Computed values

| crystal | system | functional | ¹¹B isotropic HFCC [MHz] | ¹¹B anisotropic hyperfine constant b (A∥ = a + 2b) [MHz] | nuclear quadrupole coupling constant of ¹¹B [MHz] | Voronoi spin population of the atom [electrons] |
|---|---|---|---|---|---|---|
| hexagonal BN | carbon–carbon defect pair (CN–CN), at the measured lattice, charge +1, spin 1/2, about C2v symmetry, nucleus: B with 3 N at 1.44 Å, 3.9 Å from the atom with the most spin | DD-PBE0 on HSE06 geometries | -4.13 | 0.79 | 3.78 | -0.002 |